Calculated properties

Within r²SCAN+rVV10, one Xe atom in a-TiSi2O6 (at one cell's bottleneck, in a ring of 4 Ti, 4 Si and 8 O atoms, centred 1.49 Å from the nearest atom of the undisturbed glass, closest contact Xe to O 2.76 Å, at the transition state) (remark: a learned potential made the glass; bonds of the glass change) is found to have a highest harmonic frequency from the guest-only partial Hessian of 160 1/cm and a 2nd highest guest harmonic frequency in the frozen-host approximation of 100 1/cm.
gaseous Me-amd (name: the neutral radical of the N,N'-dimethylacetamidinato ligand) was studied in binary-encounter-Bethe (BEB) theory on G0W0 levels//ωB97X-D3(BJ) (remark: not checked against measurements), where its energy of the electron-impact ionisation cross-section maximum equals 76 eV.
An O atom (bonded to 2 Ga and 1 Zn; 3.00 Å from the defect) at an O vacancy holding one H (charge +1; as H on metal; the missing O was bonded to 2 Ga and 2 Zn; nearest metals Ga at 1.7 Å, Ga at 2.2 Å, Zn at 2.5 Å, Zn at 2.5 Å and Zn at 2.9 Å) in amorphous oxide of Ga and Zn in the atomic ratio 2:1 was studied in HSE06 on r²SCAN geometries (remark: such values missed their lab check; a learned potential made the glass), where its NQCC C_Q for ¹⁷O equals 4.23 MHz.
Within harmonic transition-state theory on RPBE//rev-vdW-DF2, the reaction Mo(NH)I3* → Mo(HI)NI2* on Mo/N-terminated β-Mo2N(001) (remark: only an estimate, as no saddle converged) is found to have a log10 of the reverse rate constant in s⁻¹ at 300 °C of 12.7.
Within DD-RSH-CAM, Si at an interstitial site (Si_i) in Ga7AlAs8 [F-43m, #216] (ordered alloy) (remark: a further charge may be stable; a charge may not be stable; a lower state may be missing; the guest may have taken a host atom's site; this method missed its lab check) is found to have a maximum stable charge state of 4 e.
the aqueous cleavage of the Ge-Ge bond of Ge(OGeH3)2(GeH3)-GeH3 (a cluster model of germanium under its native oxide) by HF (3 further explicit waters, etchant at 1 mol/L, associative path) was studied in ωB97M-V/C-PCM//B3LYP-D4 (remark: this method missed its lab check), where its free energy of the pre-reaction complex with respect to the isolated reactants at 25 °C equals 32.6 kJ mol⁻¹, its Gibbs free energy of the first transition state (Ge-F bond formation and 2 H transfers) relative to the separated reactants at 25 °C equals 71.7 kJ mol⁻¹, its G_rel of the 1st intermediate (adduct, T = 25 °C, referenced to separated reactants) equals 65.6 kJ mol⁻¹, its relative Gibbs energy ΔG of INT2 (bond cleaved, incoming group bound to the central atom, 25 °C, separated reactants as zero) equals 125.8 kJ mol⁻¹, its ΔG(separated reactants → H-transfer TS3) at 25 °C equals 121.4 kJ mol⁻¹ and its G(product complex) − G(separated reactants) at 25 °C equals 7.6 kJ mol⁻¹.
Within rev-vdW-DF2 with spin-orbit coupling, AbA BcB-stacked Janus bilayer WSSe (Se-W-S/S-W-Se) (-2% in-plane biaxial strain, sites labeled bottom to top, uppercase for anions and lowercase for cations) (remark: not checked against measurements) is found to have an energy of the valence band top at the Gamma point measured from the vacuum level above of -4.878 eV, a fraction of the VBM probability density in layer 1 from the bottom of 47 %, a fraction of the VBM probability density in layer 2 from the bottom of 53 %, a conduction band minimum at 0.53 of the way along Γ–K relative to the top vacuum level of -3.825 eV, a contribution of layer 1 from the bottom to the conduction band minimum of 62 % and a contribution of layer 2 from the bottom to the conduction band minimum of 38 %.
Within HSE06, interstitial O in amorphous In-Ga-Zn-O with an In:Ga:Zn atomic ratio of 1:3:2 (remark: a learned potential made the glass; not checked against measurements; it may sooner change its charge at some sites; a lower hop is often missed) is found to have a standard deviation over sites of the lowest single-hop barrier (charge -2, the spare oxide ion moves on) of 0.46 eV.
Within detailed balance with unit sticking on optB88-vdW//rev-vdW-DF2, AlH(CH3)2 on the θ-CuAl2(101) surface terminated by Al and Cu (remark: the same calculation in rev-vdW-DF2 missed its lab check on binding energies) is found to have a log10 k_des(200 °C) in s⁻¹ of 2.9, a log10 k_des(300 °C) in s⁻¹ of 5.3 and a log10 k_des(400 °C) in s⁻¹ of 6.9.
amorphous Si2N2O with one added Ag atom (q = +1 e, averaged over the simulation cells) was studied in r²SCAN+rVV10 on r²SCAN geometries (remark: not checked against measurements; a learned potential made the glass; the guest binds to a flaw of the glass in some cells), where its Em for migration 10 Å away from the lowest-energy site equals 2.37 eV.
The complex formed by C substituting for O and Sc substituting for Hf (CO–ScHf) in HfZrO4 [Pc, #7] (polar orthorhombic phase, Hf and Zr in alternate (001) planes, charge 0, spin 1/2, on the O site with 2 Hf and 1 Zr at a mean 2.11 Å, about C1 symmetry, nucleus: O with 2 Zr at 2.12 to 2.25 Å, 1 Sc at 2.14 Å and 1 Hf at 2.21 Å, 2.75 Å from the atom with the most spin) was studied in r²SCAN on HSE06 geometries (remark: this charge is never the stable one), where its nuclear quadrupole coupling constant of ¹⁷O equals -1.15 MHz and its N↑ − N↓ in the atom's Voronoi cell equals 0.034 electrons.
the reaction Rh(acac)(cod)* → Rh(cyclo[CCH2CH2CHCHCH2CH2CH])(acac)* + H* on Rh(100) (acac: acetylacetonate, cod: 1,5-cyclooctadiene) was studied in r²SCAN+rVV10//rev-vdW-DF2 (remark: this method puts whole depositions too far uphill), where its surface reaction energy ΔE, each adsorbate in its own cell equals -0.77 eV.
Within r²SCAN-D4//ωB97X-D3(BJ), the gas-phase oxidative addition NbCp(CO)3 + SiH2Cl2 → Nb(SiH2Cl)CpCl(CO)3 (remark: the same calculation in ωB97M-V missed its lab check on activation energies; part of the path wasn't followed, so the barrier may be higher) is found to have a ΔH‡ (298 K, singlet path, vs. separated reactants) of -25.6 kJ mol⁻¹.
The band of the O-H stretch of OH bonded to three Zn (3 modes per cell) at the reacting site before the step O-H* + HfCl4 → O-HfCl3* + HCl on hydroxylated wurtzite ZnO(0001), with 5.6 bridging OH per nm² (1.1 nm² cell) was studied in PBEsol (remark: not checked against measurements; the slab has an unscreened polarization field), where its infrared intensity per cell for polarization perpendicular to the surface equals 4.9 km/mol.
Within PBEsol on HSE06 geometries, Sr substituting for Hf (SrHf) in polar orthorhombic HfO2 [Pca2_1, #29] (charge -1, spin 1/2, about C1 symmetry, nucleus: O with 1 O at 2.07 Å, 2 Hf at 2.08 Å and 1 Sr at 2.33 Å, with the most spin) (remark: this charge is never the stable one; the electron may be partly the host's own) is found to have an isotropic ¹⁷O hyperfine constant A_iso of -35.0 MHz, a ¹⁷O dipolar hyperfine coupling T (A∥ = a_iso + 2T) of -78.5 MHz, a nuclear quadrupole coupling constant of ¹⁷O of -7.53 MHz and a N↑ − N↓ in the atom's Voronoi cell of 0.496 electrons.
Within rev-vdW-DF2//r²SCAN+rVV10, the reaction Y(tfac)3* + 3 H* (on O) → Y vacancy holding 3 H + Y(tfac)3(g) (tfac = trifluoroacetylacetonate) at a top Y atom (originally bonded to 5 O) on pristine bixbyite Y2O3(111) surface (simulation cell with a 1.94 nm² cross-section parallel to the surface) (remark: not checked against measurements; a state may be metastable) is found to have an energy cost of releasing the etch product from the surface into the gas phase of 5.07 eV.
Within HSE06, the complex formed by antisite Si on the Hf sublattice and Y substituting for Hf (SiHf–YHf) in hafnon (HfSiO4) (charge -2, spin 1/2, about C1 symmetry, nucleus: O with 1 Si at 1.59 Å and 1 Hf at 2.08 Å, 2.72 Å from the atom with the most spin) is found to have a PAW-sphere p spin population of the atom of 0.025 electrons.
Within G₀W₀@r²SCAN + r²SCAN relaxation energies, Pb on Li's site in ferroelectric LiTaO3 [R3c] (remark: spin-orbit coupling matters here, and is left out; the host's gap is unsure; not converged with the cell's size; not checked against measurements) is found to have a (3+/1+) level relative to the valence band maximum of 2.47 eV.
Within r²SCAN+rVV10, a single W adatom on Cu(100) with a quarter monolayer of I (remark: the added element's arrangement is assumed) is found to have a nearest-neighbor Cu distance at the saddle point of the minimum-barrier hop of 2.32 Å, a perpendicular height at the transition state for the most favourable hop, referenced to the clean surface's highest atom of -0.10 Å, a Bader partial charge at the lowest-barrier hop's transition state of 0.73 e and an abs(μ_spin) on the adatom (Hirshfeld, easiest-hop saddle) of 2.51 Bohr magnetons.
a 6-atom Nb cluster on bare GaAs(110) (lowest form found, unreacted with the surface) was studied in PBEsol (remark: the same calculation in r2SCAN+rVV10 missed its lab check; an atom lies within the surface; a larger cell may hold a lower, longer shape; rests on an intact structure that is metastable against reacting with the surface; the program warned about an electronic state), where its E_bind per atom, free-atom reference (positive = stable) equals 6.44 eV.
Within r2SCAN, diffusion of interstitial Li in Ti2AlC [P6_3/mmc, #194] is found to have a QTAIM charge of Li in the ground-state configuration of 0.77 e, a magnetic moment of Li in the lowest-energy state of 0 Bohr magnetons, a relaxation volume in the lowest-energy state of 8.8 Å^3, a shortest Li-Al distance in the lowest-energy state of 2.22 Å and a shortest Li-Ti distance in the lowest-energy state of 2.86 Å.
The reaction 1/2 Cl2(g) → Cl(surface) on initially bare Si(111), with adatoms and rest atoms (2×2), after adsorbing 5.2 Cl per nm² (1.53 nm² cell) was studied in RPBE//r²SCAN+rVV10 (remark: r2SCAN+rVV10 missed its lab check on metals; a rebuilt layer, which a real surface needn't reach), where its ΔEr averaged over coverage from 0 to this value equals -2.26 eV and its coverage-averaged reaction energy, 3.9 nm⁻² → this coverage equals -1.90 eV.
Within PBEsol, the band of the Si-O stretch of O bonded to Hf and Si (mixed with the Hf-O stretch of O bonded to Hf and Si; one mode per cell) at the reacting site after the step O-H* + Hf(OiPr)4 → O-Hf(OiPr)3* + iPrOH on low-cristobalite SiO2(101) (single-silanol coverage: 4.9 nm⁻²) (cell covering 1.6 square nanometres) (remark: not checked against measurements; another conformer than in r2SCAN+rVV10; the product may have lower forms) is found to have an infrared intensity per cell for polarization perpendicular to the surface of 370 km/mol.
An ordered monolayer of the phosphonic acid C12H24F3O3P (R-PO(OH)2 → RPO3H* + ½ H2, R = 12,12,12-trifluorododecyl) on pristine (100) face of TiN (4.48 molecules per square nanometre, with 2 in the computational cell) was studied in rev-vdW-DF2 (remark: this kind of calculation missed its lab check), where its molecular layer thickness, taken as the vertical distance from the uncoated surface's top atom to the layer's top atom, H not counted equals 16.3 Å.